| formula | system | method | remark | result |
|---|---|---|---|---|
| N_i in a supercell of a-ZrO2 between TiN(001) electrode slabs with an added 5.2 O per nm² | separation of 0.9 Å from the electrode's top atomic plane facing interface 1, areal concentration 8.6×10¹³ cm⁻² | PBEsol | one site in one model | defect-to-electrode electron transfer (Bader charge analysis) -0.89; Bader charge on N -0.96 e |
| O interstitial in a TiN(001)/amorphous Al2O3/TiN(001) stack with 5.2 additional O per nm² | 3.6 Å from the electrode's outer plane at interface 1, in the amorphous Al2O3, 8.6×10¹³ per cm² | HSE06 | one site in one model; includes another atom's leaving its site | defect-to-electrode electron transfer (Bader charge analysis) -0.78; O–Al bond length, the shortest bond of the O atom 1.790 Å; Bader charge on O -1.70 e |